Simulation summary

We ran r²SCAN+rVV10 on Rb2AgIrBr6 (R-3m) and found that its volume is 30.0 Å³/atom.

We ran r²SCAN+U on Cd2FeOCl5 (P2/m) and found that its volume is 27.4 Å³/atom.